Simulation summary

Nb$_6$VPd (space group I4/mmm), vanadium-site Ta, 1 in 4 by PBEsol -> ΔE$_{sub}$ -0.2 eV
La$_3$Rh$_2$In$_3$ (10$\bar{1}$0) surface (space group P$\bar{6}$2m), 13.2 Å film by PBEsol -> work function Φ 2.7 eV
PtBi2Se (space group R-3m), neutral Se vacancy, 28-atom cell by v2-sregTM -> D(E) averaged from about 0.4 eV below to about 0.4 eV above E$_F$ 0.501 states/eV per atom
GeSi2O6 (space group C2/c), (001) surface, 9.0 Å film by r2SCAN -> surface energy γ 2.0 J m-2
rock-salt indium monoselenide (space group Fm$\bar{3}$m), In-site Be, 1 in 16 by r2SCAN (remark: doubtful: it includes the strain energy of another functional's geometry) -> ΔE$_{sub}$ 0.4 eV
InGe$_6$Te$_8$ (space group R$\bar{3}$), sheet, 1 layer by rev-vdW-DF2 -> cleavage energy 0.4 J m-2
Ag2MnAlS4 (space group I-4, no. 82) by LDA (remark: doubtful: the average over energy may be far from the value at the Fermi level itself, and can even change the other way) -> D(E) averaged from about 0.4 eV below to about 0.4 eV above E$_F$ 0.333 states/eV per atom
RhBiS2 (space group R-3m), Se substituting for S, 1 in 14 by SevenNet-0 (machine-learned potential) -> ΔE$_{sub}$ -0.7 eV